Computed values

| formula | space group | system | method | result |
|---|---|---|---|---|
| Ba$_{2}$ZnAsN | P2$_{1}$/m, No. 11 | T/K = 300 | r²SCAN+rVV10 | lattice thermal conductivity 2.6 W m-1 K-1; κ$_{lat}$ without phonon-isotope scattering 2.6 W m-1 K-1; phonon thermal conductivity for a grain size of 100 nm 1.8 W m-1 K-1; lattice thermal diffusivity α$_{L}$ 1.7 mm²/s; volumetric specific heat at constant volume 1.50 MJ/(m³ K); heat-capacity-weighted anharmonic linewidth (% of frequency) 2.2 |
| Sm$_{2}$ZrS$_{5}$ | Pnma, No. 62 | T/K = 300 | r²SCAN | κ$_{ph}$ ∥ a 2.3 W m-1 K-1; lattice thermal conductivity along the b axis 3.5 W m-1 K-1; c-axis lattice thermal conductivity 3.0 W m-1 K-1 |
| BaYAgTe2Se | Cmcm | at 300 K | r²SCAN+rVV10 | lattice thermal conductivity 1.8 W m-1 K-1; κ$_{lat}$ without phonon-isotope scattering 1.8 W m-1 K-1; phonon thermal conductivity for a grain size of 100 nm 1.3 W m-1 K-1; lattice thermal diffusivity α$_{L}$ 1.3 mm²/s; volumetric specific heat at constant volume 1.35 MJ/(m³ K); heat-capacity-weighted anharmonic linewidth (% of frequency) 2.1 |
| CuTi$_{2}$O$_{2}$(PO$_{4}$)$_{2}$ | P2$_{1}$/c, No. 14 | T/K = 300 | r²SCAN | lattice thermal conductivity 3.7 W m-1 K-1; κ$_{lat}$ without phonon-isotope scattering 3.7 W m-1 K-1; phonon thermal conductivity for a grain size of 100 nm 3.0 W m-1 K-1; lattice thermal diffusivity α$_{L}$ 1.6 mm²/s; volumetric specific heat at constant volume 2.35 MJ/(m³ K); heat-capacity-weighted anharmonic linewidth (% of frequency) 2.2 |
| CaPdVO$_{5}$ | P$\bar{1}$, No. 2 | T/K = 600 | r²SCAN | lattice thermal conductivity 1.9 W m-1 K-1; κ$_{lat}$ without phonon-isotope scattering 1.9 W m-1 K-1; phonon thermal conductivity for a grain size of 100 nm 1.8 W m-1 K-1; lattice thermal diffusivity α$_{L}$ 0.64 mm²/s; volumetric specific heat at constant volume 3.00 MJ/(m³ K); heat-capacity-weighted anharmonic linewidth (% of frequency) 6.2 |
| Ba$_{3}$Mn$_{2}$ScO$_{9}$ | P6$_{3}$/mmc, No. 194 | T/K = 600 | r²SCAN+U | κ$_{ph}$ ∥ a 1.9 W m-1 K-1; lattice thermal conductivity along the b axis 1.9 W m-1 K-1; c-axis lattice thermal conductivity 2.3 W m-1 K-1 |
| Sr$_{2}$BiAlS$_{5}$ | Cmc2$_{1}$, No. 36 | T/K = 300 | r²SCAN | κ$_{ph}$ ∥ a 2.5 W m-1 K-1; lattice thermal conductivity along the b axis 0.90 W m-1 K-1; c-axis lattice thermal conductivity 0.94 W m-1 K-1 |
| o-LuMnO$_{3}$ | - | T/K = 300 | r²SCAN+U | lattice thermal conductivity 4.4 W m-1 K-1; κ$_{lat}$ without phonon-isotope scattering 4.4 W m-1 K-1; phonon thermal conductivity for a grain size of 100 nm 3.4 W m-1 K-1; lattice thermal diffusivity α$_{L}$ 1.5 mm²/s; volumetric specific heat at constant volume 2.96 MJ/(m³ K); heat-capacity-weighted anharmonic linewidth (% of frequency) 2.2 |
| SrP2 | P21/c | at 300 K | r²SCAN | lattice thermal conductivity 1.4 W m-1 K-1; κ$_{lat}$ without phonon-isotope scattering 1.4 W m-1 K-1; phonon thermal conductivity for a grain size of 100 nm 1.1 W m-1 K-1; lattice thermal diffusivity α$_{L}$ 0.94 mm²/s; volumetric specific heat at constant volume 1.53 MJ/(m³ K); heat-capacity-weighted anharmonic linewidth (% of frequency) 2.9 |
| zircon-type YAsO4 | I41/amd | at 300 K | r²SCAN | κ$_{ph}$ ∥ a 11 W m-1 K-1; lattice thermal conductivity along the b axis 11 W m-1 K-1; c-axis lattice thermal conductivity 18 W m-1 K-1 |
| Sr4ZrN4 | P-1 | at 300 K | r²SCAN | κ$_{ph}$ ∥ a 2.9 W m-1 K-1; lattice thermal conductivity along the b axis 3.0 W m-1 K-1; c-axis lattice thermal conductivity 2.9 W m-1 K-1 |
| Ca2CdSb2 | Pnma | at 300 K | r²SCAN+rVV10 | lattice thermal conductivity 0.71 W m-1 K-1; κ$_{lat}$ without phonon-isotope scattering 0.72 W m-1 K-1; phonon thermal conductivity for a grain size of 100 nm 0.60 W m-1 K-1; lattice thermal diffusivity α$_{L}$ 0.52 mm²/s; volumetric specific heat at constant volume 1.37 MJ/(m³ K); heat-capacity-weighted anharmonic linewidth (% of frequency) 5.5 |
| Ga2(SeO3)3 | P63/m | at 300 K | r²SCAN | κ$_{ph}$ ∥ a 4.2 W m-1 K-1; lattice thermal conductivity along the b axis 4.2 W m-1 K-1; c-axis lattice thermal conductivity 7.5 W m-1 K-1 |
| ZnMnIn$_{4}$S$_{8}$ | Cm, No. 8 | T/K = 600 | r²SCAN+rVV10 | κ$_{ph}$ ∥ a 0.85 W m-1 K-1; lattice thermal conductivity along the b axis 3.1 W m-1 K-1; c-axis lattice thermal conductivity 3.0 W m-1 K-1 |
| CaAgTaS$_{4}$ | Cmcm, No. 63 | T/K = 300 | r²SCAN+rVV10 | lattice thermal conductivity 0.95 W m-1 K-1; κ$_{lat}$ without phonon-isotope scattering 0.95 W m-1 K-1; phonon thermal conductivity for a grain size of 100 nm 0.85 W m-1 K-1; lattice thermal diffusivity α$_{L}$ 0.63 mm²/s; volumetric specific heat at constant volume 1.52 MJ/(m³ K); heat-capacity-weighted anharmonic linewidth (% of frequency) 6.4 |
| YSbF$_{8}$ | P2$_{1}$/m, No. 11 | T/K = 300 | r²SCAN | lattice thermal conductivity 1.4 W m-1 K-1; κ$_{lat}$ without phonon-isotope scattering 1.4 W m-1 K-1; phonon thermal conductivity for a grain size of 100 nm 1.3 W m-1 K-1; lattice thermal diffusivity α$_{L}$ 0.58 mm²/s; volumetric specific heat at constant volume 2.51 MJ/(m³ K); heat-capacity-weighted anharmonic linewidth (% of frequency) 3.8 |